Compound; Space group; Case; Method; Result
(0 1 0)-oriented orthorhombic C2H6N4O4PRb surface; #43; terminated by H (out of NH), with NH (out of NH2), CO, O, H (out of NH2), NH, RbP, N (out of NH) and NH2 beneath, from the bulk band edges; r2SCAN+rVV10; E_vac − E_CBM -0.03 eV
Cu2Hg0.5Fe0.5GeS4; I-42m; random alloy; r2SCAN; "energy of mixing 3.4 meV atom⁻¹; symmetric Margules parameter W 0.107 eV per shared site; net spin magnetic moment per atom 0.00 μB/atom; density ρ 4.95 g/cm^3; relative volume deviation from Vegard's law -0.1 %"